DFT results

[r2SCAN] Ti_In-H complex near the amorphous Al₂O₃/bixbyite In₂O₃(001) interface, 3.7 Å into the bixbyite In2O3 from interface 1 (remark: one site in one model; not checked against measurements): binding energy (positive if bound) relative to interstitial H 7.3 Å into the bixbyite In2O3 (Fermi level at the VBM of bixbyite In2O3) = -0.43 eV, binding energy (positive if bound) relative to interstitial H 7.3 Å into the bixbyite In2O3 (Fermi level at mid-gap of bixbyite In2O3) = -0.43 eV, binding energy (positive if bound) relative to interstitial H 7.3 Å into the bixbyite In2O3 (Fermi level at the CBM of bixbyite In2O3) = -0.43 eV